We ran the study of a molecule's splitting in DFT (r2SCAN, on a path from the gas that only a learned potential relaxed) on the (01$\bar{1}$8) facet of rhombohedral Zr$_2$Y$_2$N$_3$ (R$\bar{3}$m) (remark: on (01−18)) and found that its r2SCAN E$_{act}$ for surface dissociation of H$_2$ (gas-phase initial state) is 0 eV.
We ran r2SCAN meta-GGA on the (100) facet of orthorhombic HoAsSe (Pnma) (remark: on (100), next to Ho and Se) and found that its r2SCAN E$_{act}$ for surface dissociation of H$_2$ (gas-phase initial state) is 2.152 eV, its E$_{FS}$(H$_2$ dissociation, adjacent fragments, r²SCAN) is 2.07 eV and its energy of the H$_2$ dissociation transition state with the r2SCAN functional is 2.15 eV.
We ran r2SCAN meta-GGA on the (001) facet of tetragonal ZrGeTe (P4/nmm) (remark: on (001), next to Te and Zr) and found that its r2SCAN E$_{act}$ for surface dissociation of H$_2$ (gas-phase initial state) is 1.959 eV and its energy of the H$_2$ dissociation transition state with the r2SCAN functional is 1.96 eV.
We ran the study of a molecule's splitting in DFT (r2SCAN, on a path from the gas that only a learned potential relaxed) on the (111) surface of BaPdGe (P213) (remark: on the first side of (111)) and found that its r2SCAN E$_{act}$ for surface dissociation of H$_2$ (gas-phase initial state) is 0 eV.
We ran r2SCAN meta-GGA on the (130) facet of orthorhombic Sc$_4$AsS$_2$ (Cmcm) (remark: on (130), with the saddle 0.30 eV below the gas) and found that its r2SCAN E$_{act}$ for surface dissociation of H$_2$ (gas-phase initial state) is 0 eV.
When the (013) facet of monoclinic Bi$_5$SnPt$_3$ (P2/m) is calculated with r2SCAN meta-GGA (remark: on (013), next to Pt), the r2SCAN E$_{act}$ for surface dissociation of H$_2$ (gas-phase initial state) is 0.16 eV and the energy of the H$_2$ dissociation transition state with the r2SCAN functional is 0.16 eV.
We ran r2SCAN meta-GGA on the (100) facet of orthorhombic SO$_2$ (Aea2) (remark: on (100), next to O and S) and found that its r2SCAN E$_{act}$ for surface dissociation of H$_2$ (gas-phase initial state) is 1.088 eV, its E$_{FS}$(H$_2$ dissociation, adjacent fragments, r²SCAN) is -0.30 eV and its energy of the H$_2$ dissociation transition state with the r2SCAN functional is 1.09 eV.
When the (001) facet of tetragonal AlGd$_3$O (P4/mbm) is calculated with r2SCAN meta-GGA (remark: on the Gd2O side of (001), with the saddle 0.05 eV below the gas), the r2SCAN E$_{act}$ for surface dissociation of H$_2$ (gas-phase initial state) is 0 eV.
When the (001) surface of TmMg7 (I4/mmm) is calculated with r2SCAN meta-GGA (remark: on the first side of (001), nearest to Mg), the r2SCAN E$_{act}$ for surface dissociation of H$_2$ (gas-phase initial state) is 0.634 eV and the energy of the H$_2$ dissociation transition state with the r2SCAN functional is 0.63 eV.
When the (010) surface of Mg3ZnSe4 (Pmn21) is calculated with r2SCAN meta-GGA (remark: on (010), next to Mg and Se), the r2SCAN E$_{act}$ for surface dissociation of H$_2$ (gas-phase initial state) is 1.154 eV, the energy barrier for H$_2$ dissociation from the molecularly adsorbed state (r²SCAN) is 1.30 eV, the energy of the H$_2$ dissociation transition state with the r2SCAN functional is 1.15 eV and the E$_{FS}$(H$_2$ dissociation, adjacent fragments, r²SCAN) is 1.13 eV.
When the (0001) surface of LaNi3 (R-3m) is calculated with r2SCAN meta-GGA (remark: on (0001), next to La and Ni), the r2SCAN E$_{act}$ for surface dissociation of H$_2$ (gas-phase initial state) is 0.037 eV, the E$_{FS}$(H$_2$ dissociation, adjacent fragments, r²SCAN) is -1.55 eV and the energy of the H$_2$ dissociation transition state with the r2SCAN functional is 0.04 eV.
We ran the study of a molecule's splitting in DFT (r2SCAN, on a path from the gas that only a learned potential relaxed) on the (100) facet of orthorhombic GaSc$_2$As (Cmcm) (remark: on (100)) and found that its r2SCAN E$_{act}$ for surface dissociation of H$_2$ (gas-phase initial state) is 0 eV.
We ran r2SCAN meta-GGA on the (100) facet of tetragonal TaSiAs (P4/nmm) (remark: on (100), with the saddle 0.42 eV below the gas) and found that its r2SCAN E$_{act}$ for surface dissociation of H$_2$ (gas-phase initial state) is 0 eV.
When the (100) facet of fcc Mg is calculated with r2SCAN meta-GGA (remark: on (100)), the r2SCAN E$_{act}$ for surface dissociation of H$_2$ (gas-phase initial state) is 0.891 eV, the energy of the H$_2$ dissociation transition state with the r2SCAN functional is 0.89 eV and the E$_{FS}$(H$_2$ dissociation, adjacent fragments, r²SCAN) is -0.08 eV.
We ran r2SCAN meta-GGA on the (110) surface of InAlSb2 (I-42d) (remark: on (110), next to Al and Sb) and found that its r2SCAN E$_{act}$ for surface dissociation of H$_2$ (gas-phase initial state) is 0.951 eV, its E$_{FS}$(H$_2$ dissociation, adjacent fragments, r²SCAN) is 0.34 eV and its energy of the H$_2$ dissociation transition state with the r2SCAN functional is 0.95 eV.
When the (010) surface of Ti2ZnN (Cmcm) is calculated with r2SCAN meta-GGA (remark: on (010), nearest to Ti and Zn), the r2SCAN E$_{act}$ for surface dissociation of H$_2$ (gas-phase initial state) is 0.25 eV.